First-principles data

According to ωB97X-D3(BJ), gaseous TaCl5(NH3)⁻ (doublet, anion of: amminepentachlorotantalum) has a largest chlorine–tantalum–nitrogen bond angle of 174 deg.
At the ωB97X-D3(BJ) level, gaseous TaCl5(NH3) (name: amminepentachlorotantalum) shows a largest chlorine–tantalum–nitrogen bond angle of 179 deg.
At the ωB97X-D3(BJ) level, gaseous Ta(NtBu)Cl3⁺ (doublet, cation of: (tert-butylimido)trichlorotantalum) shows a largest chlorine–tantalum–nitrogen bond angle of 108 deg.